First-principles data

| compound | space group | case | functional | remark | result |
|---|---|---|---|---|---|
| orthorhombic Br1 H3 Si1 | Cmc2_1 | under 3 GPa | PBE0 | - | calculated lowest direct bandgap 6.572 eV |
| Tl2Ga2AlAs5 | I-4m2 | - | DFT (r2SCAN) | - | theoretical density 6.146 g/cm^3; ⟨d_NN⟩ 2.517 angstrom; cell length a 4.155 angstrom; lattice parameter c 29.73 angstrom; average of the 4 shortest interatomic distances from the Tl site 2.672 angstrom |
| tetragonal Ba1 Ni2 O7 Sn2 | I4/mmm | - | PBEsol+SOC | not the ground state | DOS within ~0.4 eV of E_F 0.176 states/eV per atom; largest atomic spin magnetic moment 1.497 Bohr magnetons; largest absolute orbital contribution to an atom's magnetic moment 0.159 Bohr magnetons |
| GeS2 | I-42d | -1.5% biaxial strain in the (001) plane | DFT (r2SCAN) | - | min. optical phonon freq. at Γ (imag. as negative) 102.7 1/cm |
| orthorhombic Ba1 Ca1 Cd1 Te3 | Cmcm | - | DFT (PBEsol) | - | harmonic average of the effective mass of holes over crystal directions 0.328 m₀ |
| tetragonal ordered RbNa0.5Li0.5Se | P-4m2 | - | TASK | - | conduction-band effective mass 0.33 m₀ |
| orthorhombic KNbO3 | - | - | DFT (r2SCAN) | - | longest O bond length in the first coordination shell 1.994 angstrom |
| rhombohedral Al4C3 | - | [11-20] axis strained uniaxially by +2.4% | PET-OMAD-S (machine-learned potential) | - | energy difference ΔE with respect to the unstrained lattice 4.977 meV/atom; σ_uniaxial (tensile > 0) 5.757 GPa |
| tetragonal Al2 Li1 Y3 | P4/mmm | keeping the Sc3LiAl2 lattice | hybrid DFT (HSE06) | - | min. optical phonon freq. at Γ (imag. as negative) 100.2 1/cm |
| rhombohedral Al1 Cd1 P1 Se1 | R3m | keeping the CdAlAsSe lattice | DFT (LDA) | - | calculated band-gap energy 1.22 eV |
| tetragonal O4 Sn1 Zr1 | I-4m2 | (001) biaxial strain, ε_∥ = +2.4%, ε_⊥ = 0 | DFT (r2SCAN) | without LO-TO splitting | highest Γ-point phonon frequency 636 1/cm |
| triclinic ordered YAl0.75Ga0.25O3 | P-1 | - | MACE-MPA-0+D3(BJ) (machine-learned potential) | - | shear modulus (VRH average) 108.2 GPa; E_VRH 273.4 GPa; highest zone-center phonon frequency of the computed cell 713.8 1/cm; ΔH_mix relative to YGaO3 (Pnma) and YAlO3 (Pnma) 5.828 meV/atom; Poisson's ratio ν_H in the Hill approximation 0.264; isotropic aggregate V_P 7.821 km s⁻¹ |